Within optB86b-vdW+U, YMnFeSi2 in I-4m2 is found to have a mean density of states in a window of roughly ±0.4 eV centred on EF of 0.664 states/eV per atom, a degree of spin polarisation around EF of -29.85 % and a largest local spin magnetic moment μ_spin of 2.081 μ_B.
PtAlGe in #216 was studied in MS-B86bl (remark: doubtful), where its mean density of states in a window of roughly ±0.4 eV centred on EF equals 0.374 states/eV per atom.